First-principles data

* B2 cobalt monosilicide: r2SCAN strongest Raman line efficiency 0 ×10⁻⁹ per cm per sr, total Raman efficiency 0 ×10⁻⁹ per cm per sr
* Ti<sub>3</sub>AlC<sub>4</sub> (space group Pm-3m): r2SCAN strongest Raman line efficiency 0 ×10⁻⁹ per cm per sr, total Raman efficiency 0 ×10⁻⁹ per cm per sr
* rock-salt neptunium arsenide: r2SCAN strongest Raman line efficiency 0 ×10⁻⁹ per cm per sr, total Raman efficiency 0 ×10⁻⁹ per cm per sr
* Cu<sub>7</sub>Si (space group Fm-3m): r2SCAN strongest Raman line efficiency 0 ×10⁻⁹ per cm per sr, total Raman efficiency 0 ×10⁻⁹ per cm per sr